formula, space group, functional, calculated electronic band gap [eV]
IrMoSe4, P1, DFT-HSE06, 1.29